First-principles data

According to r2SCAN, Ni_Al substitution at the (101)[010] STGB in θ-CuAl$_{2}$ (1.08 solute atoms per nm²) (remark: not checked against measurements; a lower structure of the clean boundary exists) has a segregation energy relative to the equivalent site in bulk CuAl$_{2}$ (negative if bound), most stable site of -0.85 eV.